Computed values

Q: What does PBEsol ΔSCF on r2SCAN+rVV10 geometries give for an I atom (bonded to 3 Ir of the surface) of reacted TiI4 (split into I3Ti (on Ir and O) and I (on Ir)) on Ir(111) with a quarter monolayer of O adsorbed at fcc hollows in a (2×2) pattern (coverage 0.98 per nm²) (remark: not checked against measurements; other products may be lower)?
A: The core-level I 3d5/2 binding-energy shift (relative to I bonded to Ti in gaseous titanium tetraiodide, after adding the adsorbate-free surface's work function) is -0.64 eV.

Q: What does PBEsol ΔSCF on r2SCAN+rVV10 geometries give for an I atom (in I2Ti; bonded to Ti, and to Ni of the surface; one of 2 alike) of reacted TiI4 (split into I2Ti (on Ni and Si), I (on Si) and I (on Ni)) on bare Pnma-NiSi(010) (shortest cell edge along b) (coverage 0.89 per nm²) (remark: not checked against measurements; the thin slab distorts; the surface is metastable, as it has a lower form; other products may be lower)?
A: The core-level I 3d5/2 binding-energy shift (relative to I bonded to Ti in gaseous titanium tetraiodide, after adding the adsorbate-free surface's work function) is -2.18 eV.